1. In-Ga-Zn oxide (amorphous, 1:3:6 metal atomic ratio), O atom (of a hydroxyl; neighbours Ga at 1.89 Å (which has 4 O), Zn at 2.00 Å (4 O); H at 0.969 Å; 0.97 Å from the defect) at interstitial H (charge +1; as a hydroxyl; nearest metals Ga at 2.4 Å, Zn at 2.4 Å, Ga at 2.6 Å, In at 2.9 Å and Ga at 3.1 Å): HSE06 on r2SCAN geometries (remark: such values missed their lab check; a learned potential made the glass) ¹⁷O quadrupolar coupling constant C_Q -6.57 MHz, quadrupolar asymmetry 0.73
2. (0001)-oriented wurtzite-type Al0.67Sc0.33N between Ru(0001) electrodes at zero bias, 8 cation planes thick, ordered alloy with zigzag chains of the rarer cation, hcp Ru strained to fit the film, abrupt single-domain model, planes counted from the interface that the polarization points away from: r2SCAN+rVV10 (remark: not checked against measurements) cation–anion polar displacement along the film normal in cation plane 7 0.51 Å, cation–anion polar displacement along the film normal in cation plane 8 0.55 Å
3. α-cristobalite SiO2(101) with 4.9 single silanols per nm², surface O atom (bonded to Si, and to In of the adsorbate; 0.3 Å below the adsorbate-free surface's top heavy atom) beside the adsorbed product of the step O-InMe2* + O3 → O-InMe(OOOMe)* (earlier: InMe3 binds at O-H and loses Me as CH4), coverage 0.61 per nm²: r2SCAN ΔSCF on r2SCAN+rVV10 geometries (remark: its lab check passed, but had no case like this; the product may have lower forms) BE(O 1s) relative to E_vac of the surface prior to adsorption (single-line experimental calibration) 536.27 eV, O 1s CLS relative to the substrate component -1.70 eV, initial-state contribution to the O 1s core-level shift relative to the substrate peak -1.12 eV, ΔBE_final(O 1s) vs. substrate peak -0.58 eV
4. interstitial Cu in amorphous HfAl2O5, charge -1, mean over cells' lowest sites: r2SCAN (remark: a learned potential made the glass) net Bader charge of Cu -0.35 e, total spin moment M_tot 0 Bohr magnetons
5. Ru(acac)3 adsorbed on Ru/Si-terminated CsCl-type RuSi(110), acac: acetylacetonate: r2SCAN+rVV10//rev-vdW-DF2 (remark: the same calculation in rev-vdW-DF2 missed its lab check on binding energies) adsorption Gibbs free energy ΔG_ads(T, p) at T = 200 °C and p = 10 Pa, harmonic approximation 0.45 eV, adsorption Gibbs free energy ΔG_ads(T, p) at T = 300 °C and p = 10 Pa, harmonic approximation 0.84 eV, adsorption Gibbs free energy ΔG_ads(T, p) at T = 400 °C and p = 10 Pa, harmonic approximation 1.23 eV
6. InGaZnO4 in the amorphous phase, O atom (bonded to 1 In, 1 Ga and 1 Zn at 1.93 to 2.09 Å), defect-free, quenched sample 2: LAK on r2SCAN geometries (remark: such values missed their lab check; a learned potential made the glass) ¹⁷O quadrupolar coupling constant C_Q 3.14 MHz
7. electron-induced cleavage of a free GaCl2(PH3) molecule into neutral GaCl2, the PH3⁺ fragment ion and 2 outgoing electrons: CCSD(T)//ωB97X-D3(BJ) (remark: not checked against measurements) E_th (thermochemical, 0 K) 10.25 eV
8. isolated neutral N–Au atom pair, lowest electronic state found, relative to the separate atoms: scalar-relativistic PBE0 (remark: not checked against measurements) V(r = 0.2 Å) 8666.8 eV, V(r = 0.25 Å) 5356.0 eV, V(r = 0.3 Å) 3490.8 eV, V(r = 0.35 Å) 2344.1 eV, V(r = 0.4 Å) 1629.5 eV, V(r = 0.45 Å) 1168.8 eV
9. single Ir adatom on the Ta(100) surface: PBEsol (remark: the same calculation in r2SCAN+rVV10 missed its lab check on metal adatoms) adatom adsorption energy E_ads (gas-phase atom as zero, negative if bound) -9.744 eV
10. an O vacancy in a stack of monoclinic HfO2(010) between TiN(001) electrodes, 2.0 Å from the electrode's outer plane at interface 1, at a site bonded to 3 Hf + 1 Ti, 9.4×10¹³ per cm²: PBEsol (remark: one site in one model; only its sign was checked against measurements) Δφ_bn (positive if EWF rises) -0.08 eV
11. In-Ga-Zn oxide (amorphous, 1:4:1 metal atomic ratio), O atom (neighbours Ga at 1.86 Å (which has 3 O), Ga at 1.87 Å (4 O), In at 2.33 Å (5 O), In at 2.47 Å (6 O); 2.11 Å from the defect) at an O vacancy holding one H (charge +1; as H on metal; the missing O was bonded to 1 In and 2 Ga; nearest metals Ga at 1.7 Å, Ga at 1.9 Å, In at 2.2 Å, Ga at 3.4 Å and In at 3.4 Å): LAK on r2SCAN geometries (remark: such values missed their lab check; a learned potential made the glass) ¹⁷O quadrupolar coupling constant C_Q -3.54 MHz, quadrupolar asymmetry 0.36
12. zinc blende GaN with Gd on 4.17% of the cation sites, stress-free, one quasi-random Ga46Gd2N48 cell: LDA (remark: not checked against measurements) a-axis length 4.489 Å
13. gas-phase reaction Si(CH3)3(NHSi(CH3)3) + Si(NH2)(OSiH3)3 → Si(CH3)3(NHSi(OSiH3)3) + Si(CH3)3(NH2), second reactant: a molecular model of an amino group on oxide; surface modeled: silicon oxynitride: transition-state theory with Eckart tunneling on PBE0-D3(BJ)//ωB97X-D3(BJ) (remark: not checked against measurements) log10 k_HPL at 100 °C (k in cm³/molecule/s) -36.3, log10 k_HPL at 200 °C (k in cm³/molecule/s) -32.6, log10 k_HPL at 300 °C (k in cm³/molecule/s) -30.2, log10 k_HPL at 400 °C (k in cm³/molecule/s) -28.5
14. rhombohedral AlLaO3, pair made of a missing Al atom and a missing O atom, in its lowest form at each charge: HSE06 (remark: rough, as the host's stress is far from linear; the supercell may bias an open shell's anisotropy; not checked against measurements) lowest eigenvalue of the elastic dipole tensor in charge state -2, with the Fermi level at the VBM (positive for lattice expansion) 1.4 eV, middle principal elastic dipole moment at charge -2, Fermi level at VBM (sign convention: positive expands the crystal) 8.7 eV, maximum principal elastic dipole, charge -2, E_F − E_VBM = 0 (positive for expansion) 8.9 eV
15. cubic NiAl intermetallic (Pm-3m), bound S–vacancy pair, with the vacancy on the Ni site,: RPBE on rescaled r2SCAN geometries (remark: not checked against measurements) base-10 logarithm of the number of vacancies per host atom needed to bind half of the sulfur atoms at 100 °C -32.6, base-10 logarithm of the number of vacancies per host atom needed to bind half of the sulfur atoms at 400 °C -18.1, base-10 logarithm of the number of vacancies per host atom needed to bind half of the sulfur atoms at 800 °C -11.4
16. the gas-phase ion-pair formation e⁻ + P(O)H → PO⁺ + H⁻ + e⁻: PBE0-D3(BJ)//ωB97X-D3(BJ) (remark: not checked against measurements) E_th (thermochemical, 0 K) 10.70 eV
17. polar Pca2₁ phase of Hf0.5Zr0.5O2 with 18.8 cat.% Sc and compensating vacancies on 4.69% of O sites, stress-free, one quasi-random Hf13Zr13Sc6O61 cell, single domain, axis 1 the long one and 3 along the polarization as counted from fluorite: r2SCAN (remark: not checked against measurements; the polar phase is strongly distorted; a more distorted form of the stress-free polar phase is lower) elastic stiffness constant C11 302 GPa, elastic stiffness constant C22 399 GPa, elastic stiffness constant C33 403 GPa, elastic stiffness constant C23 129 GPa, elastic stiffness constant C13 88 GPa, elastic stiffness constant C12 124 GPa
18. cubic Au (Fm-3m), free-standing wire, 1.47 nm across and running along [111],, 69 atoms per repeat: PBEsol on rescaled r2SCAN geometries (remark: not checked against measurements) E − E_bulk per atom at 0 K 0.365 eV atom⁻¹, effective surface energy γ_eff at 0 K (excess energy per nominal area) 1.25 J/m²
19. hexagonal Be (P63/mmc), brittle cleavage parallel to the (0001) crystallographic plane, cut between atomic planes 1.78 Å apart: r2SCAN unrelaxed E_sep (opening δ = 0.15 Å) 0.168 J/m², unrelaxed E_sep (opening δ = 0.3 Å) 0.574 J/m², unrelaxed E_sep (opening δ = 0.45 Å) 1.113 J/m², unrelaxed E_sep (opening δ = 0.49 Å) 1.270 J/m², unrelaxed E_sep (opening δ = 0.6 Å) 1.698 J/m², unrelaxed E_sep (opening δ = 0.8 Å) 2.344 J/m²
20. isolated slab with 8 metal-atom layers built from bulk ferroelectric Pca21 Hf0.5Zr0.5O2 in the (110) orientation, polar axis c, Hf and Zr in alternate planes, at -3% biaxial strain, bare: r2SCAN+rVV10 (remark: not checked against measurements) energy of the equally strained parent crystal relative to the unstrained bulk monoclinic (P21/c) phase 127.1 meV per cation
21. TiN(100) (clean surface), surface Ti atom (bonded to 5 N, and to C of the adsorbate; level with the adsorbate-free surface's top heavy atom) beside reacted hexafluorobutadiene (split into C4F5 (on Ti) and F (on Ti)), coverage 0.86 per nm²: PBEsol ΔSCF on r2SCAN+rVV10 geometries (remark: its lab check passed, but had no case like this; other products may be lower) Ti 2p3/2 CLS relative to the substrate component 0.12 eV
22. Ru(0001), with a quarter layer of O in hcp hollows (2×2), surface O atom (bonded to 2 Ru, and to Si of the adsorbate; 0.6 Å above the adsorbate-free surface's top heavy atom) beside intact adsorbed SiCl2, coverage 0.99 per nm²: RPBE ΔSCF on r2SCAN+rVV10 geometries (remark: its lab check passed, but had no case like this; a bond of the surface opens) O 1s core-level binding energy relative to E_F (calibrated against one experimental peak) 529.97 eV
23. TiSi2 (Fddd), Rh on Ti's site, with a the shortest axis and c the longest: RPBE + defect scattering theory (remark: not checked against measurements) direction-averaged residual resistivity per atomic percent in the dilute limit 32.5 μΩ cm per at.%
24. (201) twin boundary in NiSi of MnP structure type: PBEsol (remark: not checked against measurements) grain boundary energy per unit area 0.817 J/m²